Calculated properties

With TPSS, we obtain for PdCoNi$_{6}$ in No. 25 a net magnetization of 0.75 μB per atom. Calculations on La$_{3}$RuSn in No. 221 with optPBE-vdW yield a lowest optical phonon frequency at Γ (imaginary shown as negative) of 36.89 cm⁻¹. Calculations on monoclinic FeNbO$_{4}$ in No. 13 (-1% biaxial strain in the (001) plane) with r2SCAN yield a net magnetization of 0.83 μB per atom. With PBEsol, we obtain for Ru$_{4}$Co$_{2}$PtNi in No. 38 a mean atomic volume of 12.5 Å³/atom. With r2SCAN, we obtain for TaNbAsP in Cm a mean atomic volume of 16.6 Å³/atom. Calculations on C18H8B2N4O4 in P-1 (at 3 GPa) with optB86b-vdW yield a calculated energy gap of 0.34 eV. Calculations on NbVS2Se2 in P-3m1 (no spin) with optB86b-vdW yield an electronic DOS in a window of about ±0.4 eV centered on the Fermi energy of 0.634 states/eV per atom. With r2SCAN+rVV10, we obtain for WSn4C5 in P3m1 an electronic DOS in a window of about ±0.2 eV centered on the Fermi energy of 0.216 states/eV per atom. With PBEsol, we obtain for Cu$_{7}$Sn$_{3}$ in No. 12 (-1.5% uniaxial strain along [001]) a mean atomic volume of 14.6 Å³/atom. Calculations on LaY2O4 in Cmcm with SevenNet-0 (machine-learned potential) yield a formation enthalpy of -3.26 eV/atom. Calculations on Ag2SnCl6 in R-3 (-2% biaxial strain in the (0001) plane) with HSE06+D3(BJ) yield a calculated energy gap of 3.26 eV. With PBEsol, we obtain for CoPd2NiSi4 in Pm (-3% biaxial strain in the (001) plane) an electronic DOS in a window of about ±0.4 eV centered on the Fermi energy of 0.282 states/eV per atom, a strain energy per atom of 26.35 meV per atom and a direction-averaged in-plane stress σ$_{ip}$ (positive for tension) of -10.85 GPa. In the lab, As2Te3 (amorphous) shows an optical gap of 0.83 eV (300 K, liquid quenched). Calculations on beta-As$_{2}$Te$_{3}$ with r2SCAN+D3(BJ) yield a calculated energy gap of 0.26 eV. With vdW-DF-cx, we obtain for Y$_{2}$Sc$_{2}$BiS$_{3}$ in No. 65 an electronic DOS in a window of about ±0.2 eV centered on the Fermi energy of 0.434 states/eV per atom. With rev-vdW-DF2, we obtain for Bi$_{3}$SbSeTe$_{5}$ in No. 160 a mean atomic volume of 33.2 Å³/atom. With r2SCAN+rVV10, we obtain for CaCo2Sn7 in I4/mmm a mean atomic volume of 21.7 Å³/atom.